Relaxed structures from a DFT study of B on Si's site at the Si core of the basal 90° Shockley partial in SiC (P63mc)

They can include metastable forms and reference structures, such as a clean host or a free molecule. Learned potentials proposed many of the starting structures, and made any amorphous part.

The defect in the dipole's cell (BC448Si447, charge -1), relaxed in r2SCAN:
896
Lattice="19.5304 -20.1947 -1.4829 17.7455 20.1947 1.5496 0 0 12.3107" pbc="T T T"
C 7.011 -2.981 -0.085
Si 5.333 -2.255 -0.104
C 19.1 -17.969 -0.037
Si 20.897 -17.346 -0.037
C 20.983 -15.451 -0.012
C 15.686 -15.424 -0.017
Si 17.457 -14.803 -0.011
Si 22.774 -14.827 -0.005
C 17.498 -12.908 0.012
C 22.814 -12.921 0.022
Si 15.732 -12.279 0.012
Si 21.04 -12.286 0.02
Si 26.389 -12.313 0.046
C 10.428 -10.423 0.023
C 15.736 -10.398 0.033
C 21.052 -10.391 0.04
Si 13.96 -9.785 0.031
Si 19.271 -9.76 0.041
Si 24.619 -9.745 0.049
C 8.648 -7.955 0.005
Si 10.42 -7.362 0.037
C 31.811 -5.313 0.027
Si 6.935 -4.856 -0.033
Si 28.18 -4.565 0.036
C 33.735 -2.81 -0.009
C 28.169 -2.598 -0.001
Si 31.965 -2.142 -0.025
C 26.399 -10.395 0.052
C 13.941 -7.904 0.051
C 19.251 -7.863 0.061
C 24.616 -7.829 0.065
C 29.972 -7.822 0.052
Si 15.695 -7.262 0.061
Si 21.022 -7.229 0.066
Si 26.399 -7.172 0.066
C 10.412 -5.511 0.062
C 15.644 -5.377 0.086
C 20.969 -5.338 0.088
C 26.384 -5.253 0.08
Si 12.139 -4.823 0.085
Si 17.392 -4.728 0.091
Si 22.738 -4.689 0.095
C 12.084 -2.936 0.133
C 17.278 -2.835 0.116
C 22.621 -2.797 0.125
Si 15.483 -2.22 0.125
Si 20.796 -2.185 0.119
Si 26.229 -2.058 0.127
C 20.578 -0.303 0.139
Si 18.774 0.323 0.13
Si 10.321 -2.41 0.157
C 15.256 -0.335 0.153
Si 13.429 0.277 0.199
Si 24.062 0.376 0.19
C 25.854 -0.208 0.291
C 9.898 -0.576 0.453
C 8.309 -0.56 1.1
C 29.613 -0.173 1.289
C 4.437 -2.877 1.447
Si 7.89 -2.394 1.441
Si 2.712 -2.214 1.449
C 2.931 -0.318 1.41
Si 4.758 0.292 1.364
Si 31.401 0.395 1.418
C 4.937 2.183 1.428
Si 6.777 2.767 1.438
Si 18.236 -17.333 1.503
C 23.656 -15.471 1.53
C 18.326 -15.441 1.525
Si 14.828 -14.779 1.526
Si 20.106 -14.813 1.53
C 14.856 -12.894 1.549
Si 13.089 -12.277 1.55
Si 7.767 -7.355 1.538
C 7.78 -5.497 1.521
C 30.996 -2.751 1.527
Si 34.667 -2.182 1.523
Si 29.205 -2.029 1.492
C 34.879 -0.29 1.487
Si 36.68 0.334 1.498
C 31.566 2.28 1.483
Si 33.342 2.883 1.503
Si 28.17 3.02 1.48
C 6.82 4.676 1.494
C 28.177 4.87 1.541
Si 29.944 5.444 1.534
Si 10.429 10.442 1.544
C 15.799 12.311 1.53
C 21.099 12.282 1.534
Si 17.584 12.932 1.527
Si 22.872 12.884 1.535
Si 12.241 12.98 1.528
C 17.643 14.825 1.505
C 22.908 14.762 1.51
Si 14.097 15.489 1.502
Si 19.434 15.452 1.5
C 19.554 17.349 1.468
Si 17.809 17.997 1.468
C 20.15 -12.913 1.554
C 25.488 -12.945 1.577
Si 18.38 -12.284 1.555
Si 23.711 -12.294 1.567
C 13.087 -10.408 1.568
C 18.388 -10.394 1.575
C 23.725 -10.388 1.583
Si 11.311 -9.814 1.565
Si 16.612 -9.767 1.576
Si 21.942 -9.753 1.583
Si 27.291 -9.743 1.594
C 11.301 -7.949 1.577
C 16.588 -7.876 1.597
C 21.928 -7.849 1.602
C 27.296 -7.816 1.601
Si 13.053 -7.303 1.592
Si 18.352 -7.243 1.603
Si 23.707 -7.206 1.607
Si 29.079 -7.164 1.589
C 13.019 -5.427 1.62
C 18.295 -5.355 1.626
C 23.666 -5.308 1.627
C 29.092 -5.232 1.576
Si 9.543 -4.921 1.602
Si 14.752 -4.755 1.629
Si 20.054 -4.712 1.632
Si 30.921 -4.651 1.562
Si 25.447 -4.637 1.629
C 10.511 2.084 1.649
C 21.259 2.231 1.643
C 26.432 2.394 1.637
Si 12.305 2.768 1.648
Si 17.706 2.837 1.64
Si 23.005 2.876 1.637
C 12.238 4.672 1.605
C 17.616 4.726 1.612
C 22.924 4.76 1.609
Si 8.627 5.288 1.561
Si 14.022 5.331 1.604
Si 19.383 5.364 1.607
Si 24.672 5.426 1.592
C 8.636 7.22 1.555
C 13.992 7.24 1.579
C 19.34 7.257 1.583
C 24.644 7.299 1.578
C 29.954 7.317 1.559
Si 12.204 7.866 1.57
Si 17.56 7.879 1.579
Si 22.873 7.89 1.579
Si 28.178 7.908 1.557
C 12.206 9.779 1.551
C 17.55 9.771 1.557
C 22.856 9.765 1.563
Si 15.776 10.408 1.551
Si 21.09 10.395 1.556
Si 26.398 10.373 1.565
C 9.558 -3.09 1.667
C 14.652 -2.861 1.662
C 19.935 -2.82 1.656
C 25.353 -2.739 1.665
Si 12.868 -2.263 1.682
Si 18.127 -2.201 1.656
Si 23.491 -2.151 1.667
C 17.922 -0.316 1.67
C 23.224 -0.275 1.717
Si 16.109 0.308 1.683
Si 21.426 0.34 1.68
C 15.941 2.201 1.651
C 12.578 -0.379 1.764
Si 10.706 0.184 1.892
Si 26.626 0.552 1.878
Si 7.492 0.205 2.747
Si 28.831 0.559 2.802
C 5.62 -0.361 2.874
C 19.097 -17.969 3.041
Si 20.896 -17.346 3.041
Si 6.935 -4.856 3.045
C 7.011 -2.981 2.993
Si 5.333 -2.255 2.973
C 32.233 -0.257 2.974
Si 2.071 0.321 2.957
Si 34.029 0.352 3.019
C 7.685 2.104 2.967
C 2.239 2.213 2.981
C 34.196 2.242 3.043
C 29.003 2.402 3.028
Si 4.053 2.826 2.975
Si 30.759 2.944 3.037
Si 5.929 5.333 3.034
C 14.975 14.843 3.045
C 20.289 14.807 3.044
Si 22.07 15.42 3.04
Si 16.777 15.467 3.039
C 16.894 17.364 3.013
C 20.982 -15.451 3.066
C 15.687 -15.424 3.062
Si 17.458 -14.803 3.068
Si 22.774 -14.827 3.073
C 17.499 -12.908 3.09
C 22.814 -12.921 3.1
Si 15.733 -12.279 3.092
Si 21.04 -12.286 3.098
Si 26.388 -12.312 3.123
C 10.428 -10.419 3.102
C 15.736 -10.397 3.111
C 21.052 -10.391 3.118
C 26.399 -10.395 3.129
Si 13.961 -9.783 3.111
Si 19.271 -9.76 3.118
Si 24.619 -9.745 3.127
C 8.648 -7.954 3.083
C 13.941 -7.903 3.13
C 19.251 -7.863 3.138
C 24.616 -7.828 3.142
C 29.972 -7.822 3.129
Si 10.42 -7.362 3.116
Si 15.696 -7.261 3.139
Si 21.022 -7.229 3.144
Si 26.399 -7.171 3.144
C 10.412 -5.511 3.14
C 31.811 -5.313 3.104
Si 28.18 -4.565 3.113
C 33.734 -2.808 3.068
C 28.169 -2.594 3.077
Si 31.963 -2.141 3.052
Si 9.545 2.692 3.139
C 9.528 4.626 3.118
C 14.937 4.71 3.149
C 25.546 4.832 3.136
C 30.811 4.818 3.071
Si 11.321 5.297 3.133
Si 16.712 5.353 3.145
Si 22.036 5.379 3.144
Si 27.303 5.461 3.086
C 11.31 7.221 3.111
C 16.671 7.252 3.121
C 21.997 7.266 3.122
C 27.295 7.324 3.1
Si 9.531 7.868 3.095
Si 14.885 7.873 3.115
Si 20.222 7.881 3.119
Si 25.521 7.907 3.112
C 9.537 9.79 3.083
C 14.882 9.773 3.093
C 20.207 9.767 3.098
C 25.511 9.771 3.106
Si 13.104 10.419 3.087
Si 18.439 10.403 3.092
Si 23.739 10.382 3.099
C 13.126 12.331 3.07
C 18.457 12.299 3.07
C 23.739 12.257 3.079
Si 14.919 12.947 3.065
Si 20.234 12.917 3.068
C 15.645 -5.376 3.164
C 20.969 -5.338 3.166
C 26.384 -5.251 3.158
Si 12.139 -4.823 3.163
Si 17.393 -4.728 3.169
Si 22.739 -4.689 3.172
C 12.084 -2.936 3.211
C 17.278 -2.835 3.193
C 22.622 -2.796 3.202
Si 10.321 -2.41 3.234
Si 15.483 -2.22 3.203
Si 20.796 -2.185 3.197
Si 26.225 -2.067 3.208
C 15.256 -0.334 3.231
C 20.579 -0.302 3.215
Si 18.774 0.323 3.207
C 13.247 2.17 3.2
C 18.61 2.215 3.183
C 23.87 2.262 3.19
Si 15.023 2.817 3.184
Si 20.366 2.851 3.178
Si 25.577 2.97 3.17
C 20.278 4.737 3.151
Si 13.429 0.277 3.276
Si 24.051 0.373 3.271
C 25.842 -0.216 3.376
C 9.898 -0.576 3.53
C 8.309 -0.56 4.178
C 29.618 -0.188 4.383
Si 4.758 0.292 4.441
C 4.436 -2.877 4.524
Si 7.89 -2.394 4.519
Si 2.712 -2.214 4.527
C 2.931 -0.318 4.487
Si 31.406 0.392 4.502
C 4.937 2.183 4.506
Si 6.777 2.767 4.515
C 19.554 17.349 4.546
Si 17.809 17.997 4.546
C 18.006 19.892 4.52
Si 18.236 -17.333 4.584
C 23.656 -15.471 4.608
C 18.326 -15.441 4.604
Si 14.828 -14.779 4.606
Si 20.106 -14.813 4.609
C 14.856 -12.895 4.627
C 20.15 -12.913 4.632
Si 13.089 -12.277 4.63
Si 18.38 -12.284 4.633
Si 23.711 -12.294 4.644
C 13.087 -10.408 4.646
Si 11.311 -9.814 4.645
Si 7.767 -7.355 4.616
C 7.78 -5.497 4.599
Si 30.923 -4.652 4.64
C 30.997 -2.754 4.606
Si 34.666 -2.181 4.601
Si 29.206 -2.04 4.578
C 34.876 -0.288 4.565
Si 36.678 0.334 4.576
C 31.58 2.279 4.574
Si 33.351 2.882 4.588
Si 28.167 3.021 4.603
C 6.82 4.676 4.571
C 28.178 4.87 4.619
Si 8.627 5.288 4.638
Si 29.946 5.448 4.616
C 8.636 7.22 4.633
C 29.954 7.319 4.637
Si 12.204 7.866 4.647
Si 28.178 7.915 4.641
C 12.206 9.78 4.628
C 17.55 9.771 4.635
C 22.856 9.765 4.64
Si 10.429 10.442 4.621
Si 15.776 10.408 4.628
Si 21.09 10.395 4.634
Si 26.398 10.375 4.644
C 15.799 12.311 4.607
C 21.099 12.283 4.611
Si 17.584 12.932 4.605
Si 22.872 12.884 4.613
Si 12.241 12.98 4.605
C 17.643 14.825 4.582
C 22.908 14.762 4.588
Si 14.097 15.49 4.579
Si 19.434 15.452 4.577
C 25.488 -12.945 4.654
C 18.388 -10.394 4.653
C 23.725 -10.388 4.661
Si 16.612 -9.767 4.654
Si 21.942 -9.753 4.661
Si 27.291 -9.743 4.672
C 11.301 -7.949 4.655
C 16.588 -7.876 4.674
C 21.928 -7.85 4.68
C 27.296 -7.815 4.679
Si 13.053 -7.303 4.671
Si 18.352 -7.243 4.681
Si 23.707 -7.206 4.685
Si 29.079 -7.164 4.667
C 13.019 -5.427 4.698
C 18.295 -5.355 4.703
C 23.666 -5.308 4.705
C 29.092 -5.231 4.654
Si 9.543 -4.921 4.68
Si 14.752 -4.755 4.707
Si 20.055 -4.712 4.709
Si 25.446 -4.639 4.708
C 9.558 -3.09 4.744
C 14.652 -2.861 4.74
C 19.935 -2.82 4.733
C 25.352 -2.742 4.745
Si 18.128 -2.201 4.734
Si 23.489 -2.152 4.746
C 17.922 -0.316 4.748
C 10.511 2.084 4.726
C 15.941 2.201 4.728
C 21.252 2.23 4.724
C 26.431 2.392 4.715
Si 12.305 2.768 4.725
Si 17.707 2.837 4.718
Si 22.994 2.877 4.723
C 12.238 4.672 4.682
C 17.617 4.726 4.689
C 22.923 4.761 4.688
Si 14.022 5.331 4.681
Si 19.384 5.363 4.685
Si 24.668 5.428 4.674
C 13.992 7.24 4.657
C 19.34 7.257 4.661
C 24.643 7.3 4.656
Si 17.56 7.879 4.656
Si 22.871 7.891 4.657
Si 12.868 -2.263 4.76
C 12.578 -0.379 4.842
C 23.22 -0.276 4.797
Si 16.11 0.308 4.761
Si 21.423 0.34 4.76
Si 10.706 0.184 4.97
Si 26.625 0.548 4.96
Si 7.492 0.205 5.825
Si 28.831 0.558 5.893
C 5.62 -0.361 5.952
Si 2.071 0.321 6.035
C 7.685 2.104 6.045
C 19.101 -17.969 6.119
Si 20.897 -17.346 6.118
C 20.983 -15.451 6.143
C 15.686 -15.424 6.142
Si 17.457 -14.803 6.147
Si 6.935 -4.856 6.123
C 7.011 -2.981 6.071
C 33.734 -2.808 6.147
Si 5.333 -2.255 6.051
Si 31.963 -2.142 6.133
C 32.232 -0.258 6.057
Si 34.029 0.352 6.1
C 2.239 2.213 6.057
C 34.196 2.242 6.127
C 29.003 2.401 6.132
Si 4.053 2.826 6.053
Si 30.759 2.943 6.127
Si 5.929 5.333 6.111
C 13.126 12.331 6.147
C 18.457 12.299 6.147
Si 14.919 12.947 6.143
Si 20.234 12.917 6.146
C 14.974 14.843 6.122
C 20.289 14.807 6.122
Si 22.07 15.42 6.118
Si 16.776 15.467 6.117
C 16.893 17.365 6.091
Si 22.774 -14.827 6.15
C 17.498 -12.909 6.168
C 22.814 -12.921 6.177
Si 15.732 -12.28 6.171
Si 21.04 -12.286 6.176
Si 26.389 -12.312 6.201
C 10.428 -10.424 6.181
C 15.736 -10.398 6.189
C 21.052 -10.391 6.195
C 26.399 -10.395 6.207
Si 13.96 -9.785 6.191
Si 19.271 -9.76 6.196
Si 24.619 -9.745 6.205
C 8.648 -7.956 6.161
C 13.941 -7.904 6.208
C 19.251 -7.863 6.216
C 24.616 -7.828 6.22
C 29.972 -7.822 6.207
Si 10.42 -7.362 6.194
Si 15.695 -7.262 6.216
Si 21.022 -7.229 6.222
Si 26.399 -7.172 6.222
C 10.412 -5.511 6.217
C 15.645 -5.377 6.241
C 20.969 -5.338 6.244
C 26.384 -5.252 6.236
C 31.811 -5.313 6.182
Si 12.139 -4.823 6.24
Si 17.392 -4.728 6.247
Si 28.18 -4.565 6.193
C 28.169 -2.594 6.159
Si 9.545 2.692 6.217
C 9.528 4.626 6.196
C 14.937 4.71 6.227
C 20.278 4.737 6.23
C 25.546 4.832 6.213
C 30.811 4.817 6.15
Si 11.321 5.297 6.211
Si 16.712 5.353 6.223
Si 22.036 5.379 6.225
Si 27.303 5.46 6.174
C 11.31 7.221 6.188
C 16.671 7.252 6.198
C 21.997 7.266 6.2
C 27.295 7.324 6.179
Si 9.531 7.868 6.172
Si 14.885 7.873 6.192
Si 20.222 7.881 6.197
Si 25.522 7.907 6.192
C 9.537 9.791 6.161
C 14.882 9.773 6.171
C 20.207 9.767 6.176
C 25.511 9.771 6.184
Si 13.104 10.419 6.164
Si 18.439 10.403 6.17
Si 23.739 10.382 6.177
C 23.739 12.257 6.157
Si 22.739 -4.689 6.251
C 12.084 -2.936 6.288
C 17.278 -2.835 6.271
C 22.622 -2.796 6.281
Si 10.321 -2.41 6.312
Si 15.483 -2.22 6.281
Si 20.796 -2.185 6.275
Si 26.225 -2.066 6.288
C 15.256 -0.334 6.308
C 20.578 -0.302 6.295
Si 18.774 0.323 6.285
C 13.247 2.17 6.277
C 18.61 2.215 6.262
C 23.87 2.262 6.269
Si 15.023 2.817 6.262
Si 20.366 2.851 6.26
Si 25.578 2.97 6.258
Si 13.429 0.277 6.354
Si 24.051 0.373 6.351
C 25.841 -0.217 6.455
C 9.898 -0.576 6.608
C 8.309 -0.56 7.256
C 29.612 -0.177 7.475
Si 4.758 0.292 7.519
C 4.436 -2.877 7.602
Si 7.89 -2.394 7.597
Si 2.712 -2.214 7.604
C 2.931 -0.318 7.565
C 34.879 -0.29 7.642
Si 31.401 0.395 7.585
C 4.937 2.183 7.583
Si 6.777 2.767 7.593
C 6.82 4.676 7.649
C 19.554 17.349 7.623
Si 17.809 17.997 7.624
C 18.006 19.892 7.596
Si 18.238 -17.333 7.66
C 23.656 -15.471 7.685
C 18.327 -15.441 7.681
Si 14.822 -14.782 7.685
Si 20.107 -14.813 7.686
C 14.855 -12.896 7.705
C 20.151 -12.913 7.71
C 25.488 -12.945 7.732
Si 13.085 -12.286 7.711
Si 18.38 -12.284 7.711
Si 23.712 -12.294 7.722
C 13.087 -10.413 7.725
C 18.388 -10.394 7.731
C 23.725 -10.388 7.739
Si 11.312 -9.815 7.723
Si 16.612 -9.767 7.732
Si 21.942 -9.753 7.739
Si 27.291 -9.743 7.75
C 11.302 -7.95 7.733
Si 7.768 -7.355 7.694
Si 13.053 -7.303 7.748
Si 29.079 -7.164 7.745
C 7.78 -5.498 7.676
C 29.092 -5.232 7.733
Si 30.922 -4.651 7.718
C 30.995 -2.752 7.685
Si 34.667 -2.182 7.679
Si 29.203 -2.031 7.663
Si 36.68 0.334 7.653
C 31.568 2.279 7.664
Si 33.342 2.882 7.672
Si 28.171 3.019 7.729
C 28.178 4.869 7.698
Si 8.627 5.288 7.716
Si 29.944 5.443 7.699
C 8.636 7.22 7.71
C 13.992 7.24 7.734
C 19.34 7.257 7.739
C 24.645 7.299 7.734
C 29.954 7.316 7.714
Si 12.204 7.866 7.725
Si 17.56 7.879 7.734
Si 22.873 7.89 7.736
Si 28.178 7.906 7.725
C 12.206 9.78 7.706
C 17.55 9.771 7.712
C 22.857 9.764 7.718
Si 10.429 10.442 7.699
Si 15.776 10.408 7.706
Si 21.09 10.394 7.712
Si 26.398 10.373 7.722
C 15.799 12.311 7.685
C 21.099 12.282 7.689
Si 17.584 12.932 7.682
Si 22.872 12.884 7.691
Si 12.241 12.98 7.683
C 17.643 14.825 7.66
C 22.908 14.762 7.666
Si 14.097 15.49 7.657
Si 19.434 15.452 7.655
C 16.588 -7.876 7.752
C 21.928 -7.85 7.757
C 27.296 -7.816 7.757
Si 18.352 -7.243 7.758
Si 23.707 -7.206 7.763
C 13.019 -5.427 7.775
C 18.295 -5.355 7.781
C 23.666 -5.308 7.783
Si 9.542 -4.921 7.757
Si 14.752 -4.755 7.785
Si 20.054 -4.712 7.787
Si 25.446 -4.638 7.787
C 9.557 -3.09 7.822
C 14.652 -2.861 7.817
C 19.935 -2.82 7.811
C 25.352 -2.741 7.825
Si 12.868 -2.263 7.837
Si 18.127 -2.201 7.812
Si 23.49 -2.151 7.825
C 17.922 -0.316 7.826
Si 16.109 0.308 7.838
Si 21.425 0.34 7.839
C 10.511 2.084 7.804
C 15.941 2.201 7.806
C 21.259 2.231 7.805
C 26.43 2.393 7.793
Si 12.305 2.768 7.803
Si 17.706 2.837 7.796
Si 23.006 2.876 7.81
C 12.238 4.672 7.76
C 17.616 4.726 7.767
C 22.925 4.761 7.767
Si 14.022 5.331 7.759
Si 19.383 5.364 7.763
Si 24.673 5.426 7.757
C 12.578 -0.379 7.92
C 23.221 -0.275 7.877
Si 10.706 0.184 8.047
Si 26.628 0.553 8.041
Si 7.492 0.205 8.902
C 5.62 -0.361 9.029
Si 28.828 0.599 8.992
C 7.011 -2.981 9.148
Si 5.333 -2.255 9.129
C 32.238 -0.26 9.132
Si 2.071 0.321 9.112
C 7.685 2.104 9.122
C 2.239 2.213 9.135
Si 4.054 2.826 9.13
C 19.101 -17.969 9.196
Si 20.897 -17.346 9.196
C 20.983 -15.451 9.221
C 15.688 -15.425 9.218
Si 17.457 -14.803 9.223
Si 22.774 -14.827 9.228
C 17.499 -12.909 9.245
Si 15.733 -12.28 9.247
C 8.648 -7.956 9.238
Si 6.935 -4.856 9.2
C 33.735 -2.809 9.224
C 28.168 -2.597 9.237
Si 31.965 -2.142 9.21
Si 34.032 0.352 9.176
C 34.202 2.24 9.203
Si 30.716 2.941 9.221
C 30.81 4.815 9.229
Si 5.929 5.333 9.189
Si 9.531 7.868 9.25
C 9.537 9.79 9.238
C 14.882 9.773 9.248
Si 13.104 10.419 9.242
Si 18.439 10.403 9.247
C 13.126 12.331 9.225
C 18.457 12.299 9.225
C 23.74 12.255 9.234
Si 14.919 12.947 9.22
Si 20.234 12.917 9.223
C 14.975 14.843 9.199
C 20.289 14.807 9.199
Si 22.07 15.42 9.196
Si 16.777 15.467 9.195
C 16.894 17.364 9.168
C 22.814 -12.921 9.255
Si 21.04 -12.286 9.253
Si 26.389 -12.313 9.279
C 10.429 -10.422 9.257
C 15.736 -10.398 9.266
C 21.052 -10.391 9.273
C 26.399 -10.395 9.285
Si 13.961 -9.785 9.266
Si 19.271 -9.76 9.274
Si 24.619 -9.745 9.282
C 13.941 -7.904 9.285
C 19.251 -7.863 9.294
C 24.616 -7.829 9.298
C 29.972 -7.822 9.285
Si 10.42 -7.363 9.271
Si 15.695 -7.262 9.294
Si 21.022 -7.229 9.3
Si 26.399 -7.172 9.299
C 10.412 -5.511 9.295
C 15.645 -5.377 9.319
C 20.969 -5.338 9.321
C 26.384 -5.253 9.314
C 31.811 -5.314 9.259
Si 12.139 -4.823 9.318
Si 17.392 -4.728 9.324
Si 22.739 -4.689 9.328
Si 28.179 -4.565 9.27
C 17.278 -2.835 9.349
C 18.609 2.215 9.339
C 28.953 2.438 9.295
Si 9.545 2.692 9.294
Si 15.022 2.817 9.34
Si 20.365 2.851 9.337
C 9.528 4.626 9.274
C 14.937 4.71 9.304
C 20.278 4.737 9.307
C 25.547 4.832 9.291
Si 11.321 5.297 9.289
Si 16.712 5.353 9.301
Si 22.037 5.379 9.302
Si 27.318 5.426 9.277
C 11.31 7.221 9.266
C 16.671 7.252 9.276
C 21.996 7.267 9.277
C 27.299 7.306 9.263
Si 14.885 7.873 9.27
Si 20.222 7.882 9.274
Si 25.528 7.898 9.27
C 20.207 9.767 9.254
C 25.513 9.766 9.262
Si 23.741 10.379 9.254
C 12.084 -2.936 9.366
C 22.621 -2.797 9.358
Si 10.321 -2.41 9.39
Si 15.483 -2.22 9.358
Si 20.796 -2.185 9.353
Si 26.226 -2.06 9.368
C 15.256 -0.335 9.386
C 20.578 -0.303 9.373
Si 13.429 0.277 9.432
Si 18.774 0.323 9.363
Si 24.057 0.376 9.431
C 13.247 2.17 9.355
C 23.893 2.264 9.355
Si 25.621 2.97 9.361
C 25.843 -0.211 9.536
C 9.898 -0.576 9.685
C 8.309 -0.56 10.333
C 29.626 -0.192 10.537
C 2.931 -0.318 10.642
Si 4.758 0.292 10.596
Si 18.238 -17.333 10.738
C 4.437 -2.877 10.68
Si 7.89 -2.394 10.674
Si 2.712 -2.214 10.682
Si 29.207 -2.034 10.734
C 34.88 -0.29 10.72
Si 36.68 0.334 10.731
Si 31.408 0.393 10.657
C 4.937 2.183 10.661
C 31.584 2.276 10.73
Si 6.777 2.767 10.67
Si 33.348 2.881 10.743
C 6.82 4.676 10.726
C 17.643 14.825 10.738
C 22.908 14.761 10.744
Si 14.097 15.489 10.735
Si 19.434 15.452 10.733
C 19.554 17.349 10.701
Si 17.809 17.997 10.701
C 18.006 19.892 10.674
C 23.656 -15.471 10.763
C 18.327 -15.441 10.758
Si 14.823 -14.781 10.757
Si 20.107 -14.813 10.764
C 14.855 -12.896 10.781
C 20.151 -12.913 10.787
C 25.488 -12.945 10.81
Si 13.085 -12.285 10.779
Si 18.38 -12.284 10.788
Si 23.712 -12.294 10.8
C 13.086 -10.413 10.799
C 18.388 -10.394 10.808
C 23.725 -10.388 10.816
Si 11.312 -9.815 10.798
Si 16.612 -9.767 10.809
Si 21.942 -9.753 10.816
Si 27.291 -9.743 10.827
C 11.302 -7.949 10.81
C 16.588 -7.876 10.829
C 21.928 -7.85 10.835
C 27.296 -7.816 10.834
Si 7.768 -7.355 10.771
Si 13.053 -7.303 10.825
Si 18.352 -7.243 10.836
Si 23.707 -7.206 10.84
Si 29.079 -7.164 10.823
C 7.78 -5.497 10.754
C 29.092 -5.232 10.81
Si 9.542 -4.921 10.835
Si 30.923 -4.652 10.796
C 30.998 -2.755 10.762
Si 34.667 -2.182 10.756
B 28.159 3.04 10.785
C 12.238 4.672 10.837
C 17.616 4.726 10.845
C 28.175 4.748 10.778
C 22.923 4.761 10.844
Si 8.627 5.288 10.794
Si 14.022 5.331 10.837
Si 19.383 5.364 10.841
Si 24.672 5.424 10.829
Si 29.912 5.411 10.772
C 8.636 7.22 10.788
C 13.992 7.24 10.812
C 19.34 7.257 10.817
C 24.642 7.297 10.811
C 29.945 7.3 10.792
Si 12.204 7.866 10.803
Si 17.56 7.879 10.812
Si 22.873 7.89 10.813
Si 28.179 7.909 10.796
C 12.206 9.779 10.784
C 17.55 9.771 10.79
C 22.857 9.764 10.796
Si 10.429 10.442 10.777
Si 15.776 10.408 10.784
Si 21.091 10.394 10.789
Si 26.399 10.372 10.799
C 15.799 12.311 10.763
C 21.099 12.282 10.767
Si 17.584 12.932 10.76
Si 22.872 12.883 10.768
Si 12.241 12.98 10.761
C 13.019 -5.427 10.853
C 18.295 -5.355 10.859
C 23.666 -5.308 10.861
Si 14.752 -4.755 10.862
Si 20.054 -4.713 10.865
Si 25.447 -4.638 10.864
C 9.557 -3.09 10.899
C 14.652 -2.861 10.895
C 19.935 -2.82 10.889
C 25.352 -2.741 10.901
Si 12.868 -2.263 10.915
Si 18.127 -2.201 10.889
Si 23.49 -2.151 10.902
C 17.922 -0.316 10.903
Si 16.109 0.308 10.916
Si 21.426 0.34 10.915
C 10.511 2.084 10.882
C 15.94 2.201 10.884
C 21.257 2.23 10.879
C 26.554 2.441 10.869
Si 12.305 2.768 10.881
Si 17.706 2.837 10.874
Si 23.003 2.876 10.878
C 12.578 -0.379 10.997
C 23.222 -0.277 10.953
Si 10.706 0.184 11.125
Si 26.645 0.589 11.105
Si 7.492 0.205 11.98
Si 28.83 0.604 12.012
C 5.62 -0.361 12.107
C 32.238 -0.26 12.21
Si 2.071 0.321 12.19
C 7.685 2.104 12.2
C 2.239 2.213 12.213
C 28.948 2.452 12.172
Si 4.054 2.826 12.208
C 16.895 17.364 12.246
Si 34.031 0.352 12.254
C 34.202 2.24 12.279
Si 30.719 2.944 12.253
C 30.81 4.817 12.304
Si 5.929 5.333 12.267
Si 27.316 5.43 12.296
C 11.31 7.221 12.344
C 27.298 7.309 12.327
Si 9.531 7.867 12.328
Si 14.885 7.873 12.348
Si 25.527 7.899 12.344
C 9.537 9.79 12.316
C 14.882 9.773 12.326
C 20.207 9.767 12.331
C 25.513 9.766 12.339
Si 13.104 10.419 12.32
Si 18.439 10.403 12.325
Si 23.741 10.38 12.332
C 13.126 12.331 12.303
C 18.457 12.299 12.303
C 23.74 12.256 12.312
Si 14.919 12.947 12.298
Si 20.234 12.917 12.301
C 14.975 14.842 12.277
C 20.289 14.807 12.277
Si 22.07 15.42 12.273
Si 16.777 15.467 12.272
C 13.247 2.17 12.433
C 18.609 2.215 12.416
C 23.89 2.263 12.415
Si 9.545 2.692 12.372
Si 15.022 2.817 12.417
Si 20.365 2.851 12.412
Si 25.613 2.969 12.378
C 9.528 4.626 12.351
C 14.937 4.71 12.382
C 20.278 4.737 12.384
C 25.547 4.832 12.369
Si 11.321 5.297 12.366
Si 16.712 5.353 12.378
Si 22.036 5.379 12.377
C 16.671 7.252 12.354
C 21.996 7.267 12.355
Si 20.222 7.882 12.352
C 18.006 19.892 13.752
